DFT results

* gas-phase reaction ReF6 + HI → ReF5I + HF: PBE0-D3(BJ)//ωB97X-D3(BJ) (remark: the same calculation in ωB97M-V missed its lab check on transition metals' reaction enthalpies; strong spin-orbit coupling is left out) reaction enthalpy at 298 K 2.3 kJ/mol